DFT results

La4Ni3O8 in I4/mmm, Fe substituting for Ni (site 1 of 2), 1 in 6
functional: GGA-PBEsol
remark: doubtful: the cells may be in different spin or electronic states, so their differences needn't come from the stated change
ΔE_sub: -0.12 eV

α-B2Mo in P6/mmm, molybdenum-site aluminum, 1 in 8
functional: r2SCAN+SOC
ΔE_sub: 0.54 eV

intermetallic Co2FeAl in Fm-3m, iron-site tin, 1 in 8
functional: r2SCAN+rVV10
ΔE_sub: 1.39 eV

intermetallic Ir7Ga in Fm-3m, gallium-site zinc, 1 in 4
functional: PET-MAD-S 1.6 (machine-learned potential)
ΔE_sub: 0.34 eV

perovskite O3TiY in Pnma, titanium-site molybdenum, 1 in 8
functional: GGA-PBEsol
remark: doubtful: the cell isn't fully relaxed
ΔE_sub: 3.74 eV

CaY2ZrP4 in P2/m, Nb substituting for Zr, 1 in 4
functional: GGA-PBEsol
ΔE_sub: 1.54 eV

intermetallic Ba2ZnAl7 in P-4m2, barium-site yttrium, 1 in 8
functional: vdW-DF-cx
remark: doubtful: it includes the strain energy of another functional's geometry
ΔE_sub: 0.33 eV

Mn2PtGe (manganese platinum germanide) in P4/mmm, germanium-site zinc, 1 in 8
functional: r²SCAN
ΔE_sub: -0.27 eV

Ag2CuTiS4 (silver copper titanium sulfide) in I-42m, titanium-site chromium, 1 in 4
functional: SevenNet-l3i5 (machine-learned potential)
ΔE_sub: 2.05 eV

Ga2S3 (gallium sulfide), gallium-site cobalt (6-fold site) in a sheet, 1 in 16
functional: r²SCAN
ΔE_sub: 0.77 eV

Ga5AlP6 in Pmm2, Si substituting for P (site 1 of 4), 1 in 12
functional: LDA
remark: doubtful: it includes the strain energy of another functional's geometry
ΔE_sub: 2.16 eV

intermetallic Zr4FeCo in I422, zirconium-site molybdenum, 1 in 16
functional: PET-OMat-S (machine-learned potential)
ΔE_sub: 0.61 eV

Ba3Zr2TaO9 (barium zirconium tantalum oxide) in P-3m1, zirconium-site hafnium, 1 in 4
functional: HSE
ΔE_sub: -0.08 eV

VMo2S4 (vanadium molybdenum sulfide) in P-1, vanadium-site tantalum, 1 in 4
functional: TM
remark: doubtful: it includes the strain energy of another functional's geometry
ΔE_sub: 0.76 eV

Zn2TiO4 (zinc titanium oxide) in P4322, zinc-site tin (6-fold site), 1 in 8
functional: vdW-DF2
remark: doubtful: it includes the strain energy of another functional's geometry
ΔE_sub: 3.26 eV

intermetallic BaPtSn3 in I4mm, tin-site arsenic (8-fold site), 1 in 15
functional: HSE
ΔE_sub: 0.10 eV